ωB97M-V without VV10//ωB97X-D3(BJ) predicts that gaseous AlOI (name: iodooxoaluminium) has a dipole moment of 5.14 D. r2SCAN-D4//ωB97X-D3(BJ) gives TeO⁻ formation by electron attachment to gas-phase TeO2 with loss of a neutral oxygen atom (remark: not checked against measurements) a thermochemical threshold energy at 0 K of 2.14 eV. HSE06 gives an Al atom (bonded to 4 O at 1.74 to 1.77 Å; 5.4 Å into the amorphous Al2O3 from the interface) in a stack of amorphous Al2O3 on amorphous SiO2 (remark: one small model of the interface) an intrinsic-atomic-orbital (IAO) charge of Al (ground state) of 1.34 e. HSE06-D3(BJ)//r2SCAN+rVV10 gives the reaction O-H* + HfCp2Cl2 → O-Hf(C5H5)2Cl* + HCl (HfCp2Cl2 = dichlorobis(cyclopentadienyl)hafnium) on a-Ta2O5 (4.7 OH/nm²) (supercell area of 1.27 nm²) (remark: not checked against measurements; one patch of a glass that a learned potential made; the slab has a lower form) a reaction energy (from the separated reactants to the adsorbed products) of -1.14 eV, a reaction energy (from the separated reactants to the separated products) of -0.69 eV, a reaction energy (from the separated reactants to the separated products, with the surface annealed) of -0.82 eV and a desorption energy of the gaseous product of 0.45 eV. PBEsol ΔSCF on r2SCAN geometries gives an O atom (bonded to 1 Al at 1.77 Å and 1 W at 1.89 Å with an angle of 150°; 2.3 Å into the amorphous Al2O3 from the electrode's outer plane) in a stack of amorphous Al2O3 MIM capacitor with W(110) electrodes (remark: atoms' shifts narrowly missed their lab check; one small model of the interface; the stack has a lower, rebuilt form; the oxide's binding energies are probably too high) a core-level O 1s binding energy (from the Fermi level, calibrated to one measured line) of 530.78 eV. r2SCAN gives interstitial O in a non-crystalline In-Ga-Zn mixed oxide (In:Ga:Zn = 10:1:1 by moles of metal) (charge 0, as a peroxide ion, with O bonded to In at 2.12 Å, Ga at 2.15 Å, and O bonded to In at 2.17 Å, In at 2.18 Å) (remark: a learned potential made the glass) a O-O bond length of 1.471 Å, a highest harmonic wavenumber of the defect's atoms, with the host held of 896 cm-1 and a mean Bader charge of that O of -0.69 e. CCSD(T)//ωB97X-D3(BJ) predicts that the gas-phase dissociative electron attachment e⁻ + ScEtCl2 → ScEtCl + Cl⁻ (remark: not checked against measurements) has a thermochemical threshold energy at 0 K of 1.99 eV. scalar-relativistic r2SCAN gives an isolated neutral P–V atom pair (energetically most favorable electronic state identified) a highest occupied orbital energy (1.6 Å apart) of -4.56 eV, a highest occupied orbital energy (1.8 Å apart) of -4.84 eV and a highest occupied orbital energy (2 Å apart) of -5.00 eV. ωB97M-V//ωB97X-D3(BJ) gives the gas-phase dissociation Zn(MeCp)2⁺ → Zn(MeCp)⁺ + MeCp (remark: not checked against measurements) a dissociation energy at 0 K of 2.73 eV. RPBE//r2SCAN+rVV10 predicts that HF/a-InGaZnO4 (coverage 12.0 nm⁻², clean starting surface) (cell area 1.16 nm²) (remark: a rebuilt layer, which a real surface needn't reach; one patch of a glass that a learned potential made) has a shift of the vacuum level from the unmodified surface (against the potential deep in the slab) of 0.92 eV. PBEsol gives He diffusing interstitially in iridium (path: the lowest for long-range travel) (remark: this method missed its lab check) a migration barrier at a hydrostatic volume change of -1.5% of 0.219 eV, a migration barrier at a hydrostatic volume change of +1.5% of 0.165 eV, a migration barrier at -2% biaxial strain in the (111) plane in the most favourable orientation of 0.108 eV, a migration barrier at +2% biaxial strain in the (111) plane in the most favourable orientation of 0.067 eV, a migration barrier at -1% strain under uniaxial stress along [100] in the most favourable orientation of 0.182 eV and a migration barrier at +1% strain under uniaxial stress along [100] in the most favourable orientation of 0.174 eV. PBEsol gives polar orthorhombic (Pca21) Hf0.5Zr0.5O2 with Be on 3.12% of the cation sites and compensating vacancies on 1.56% of the O sites (stress-free, one quasi-random Zr16Hf15BeO63 cell, uniform polarization reversal with the polar and spacer layers swapping roles) (remark: not checked against measurements; another path to the same state is lower) a switching barrier of 103.6 meV per formula unit.